We ran r2SCAN on HSE06 geometries on an oxygen–zirconium divacancy in monoclinic zirconia (charge -1, spin 1/2, on the O site with 3 Zr at a mean 2.09 Å, about C1 symmetry) (remark: this charge is never the stable one) and found that its net spin magnetization summed over all O sites is 1.03 electrons and its net spin magnetization summed over all Zr sites is -0.03 electrons.
We ran ωB97M-V//ωB97X-D3(BJ) on the dissociative (e,2e) ionization of gas-phase Co(CO)2(NO)(NH3) to NH3⁺ and neutral Co(CO)2(NO) (remark: not checked against measurements; spin-contaminated) and found that its thermodynamic threshold energy at 0 K is 11.03 eV.
When the cleavage of the Si–N bond in the silicon nitride model cluster Si(OH)3-NH2 by aqueous OH⁻ in the presence of N(CH3)4⁺ (3 further explicit waters, etchant at 1 mol/L, its parts already together, associative path) is calculated with LC-ωPBE-D3(BJ)/SMD//B3LYP-D4 (remark: this method missed its lab check), the Gibbs free energy change from the separated reactants to the product complex at 25 °C is -55.6 kJ/mol.
When the second intermediate formed during Si–N scission of Si(NH2)2(OH)-N(SiH3)2 (Si3N4 cluster model) by aqueous H3PO4 (3 further explicit waters, etchant at 1 mol/L, associative path; at this point: adduct) is calculated with B3LYP-D4/C-PCM, the Si–N_LG distance (LG: leaving group) is 2.035 Å.
When interstitial F in fluorite calcium fluoride (in its lowest form at each charge) is calculated with DD-r2SCAN (remark: not checked against measurements), the triply degenerate eigenvalue of the elastic dipole tensor (q = -1, EF = Ev, > 0 for dilatation of the crystal) is 4.8 eV.
We ran RPBE//rev-vdW-DF2 on SiCl3OC(CH3)(CHC(CH3)(O))* → acac* + SiCl3* on Ni/Si-terminated NiSi(111) (acac: acetylacetonate) (remark: not checked against measurements; a lower, chelated state may have been missed) and found that its ΔEr (each adsorbed species calculated separately) is -0.89 eV.
We ran r2SCAN+rVV10 on a free-standing (010) film of 6 cation layers cut from monoclinic (P21/c) HfO2 (at -3% biaxial strain, bare) (remark: not checked against measurements) and found that its mean cation q_Bader (cation layer 1 from the surface, two-face average) is 2.59 e, its mean cation q_Bader (cation layer 2 from the surface, two-face average) is 2.63 e and its mean cation q_Bader (cation layer 3 from the surface, two-face average) is 2.64 e.
We ran HSE06 on an O vacancy–S complex near the amorphous Al2O3/bixbyite In2O3(001) interface (0.1 Å into the amorphous Al2O3 from interface 1) (remark: one site in one model) and found that its total spin magnetisation in charge state 0 is 0.00 μB, its shortest bond distance from the S atom, to a neighbouring Al, charge state 0 is 2.228 Å and its intrinsic atomic orbital (IAO) partial charge of S in charge state 0 is -0.29 e.
When zinc blende GaN with Lu on 50% of the cation sites (stress-free, one quasi-random Ga24Lu24N48 cell) is calculated with r2SCAN+rVV10, the average Bader charge per Ga atom is 1.59 e, the average Bader charge per Lu atom is 1.91 e and the average Bader charge per N atom is -1.75 e.
When an O vacancy near the interface of nitrided SiO2 on Si(001) (1.2 Å into the amorphous SiO2 from interface 1, total charge 0, reaction: Si-Si + H2 → Si-H + H-Si) is calculated with r2SCAN (remark: one path at one site in one model; only H's modes are counted; not checked against measurements), the zero-point energy contribution to the forward reaction barrier for hydrogen (¹H) is 0.064 eV, the zero-point energy contribution to the forward reaction barrier for deuterium is 0.045 eV, the ΔE_ZPE,rev (H) is -0.093 eV, the change in reverse barrier height due to zero-point energy, D case is -0.066 eV, the ZPE correction to the reaction energy (H) is 0.157 eV and the change in reaction energy due to zero-point energy, deuterated is 0.111 eV.
When Cu(110) under 1.5% of biaxial compression is calculated with r2SCAN+rVV10, the d-band center of surface-layer Cu relative to the Fermi level is -2.48 eV.
When the gas-phase dissociation Hf(NH2)(NMe2)3⁺ → Hf(NH2)(NMe2)2⁺ + NMe2 is calculated with ωB97M-V//ωB97X-D3(BJ) (remark: not checked against measurements), the ΔE_diss(0 K) is 2.51 eV.